We ran GGA-PBE on SrAu$_5$ in P6/mmm (remark: doubtful) and found that its density of states N(E) averaged over approximately E$_F$ ± 0.2 eV is 0.396 states/eV per atom.
We ran PW91 on WHfCSi in R3m (on the lattice of WTiCSi) and found that its density of states N(E) averaged over approximately E$_F$ ± 0.2 eV is 0.516 states/eV per atom and its mean Fermi velocity ⟨v$_F$⟩ is 4.112 10⁵ m/s.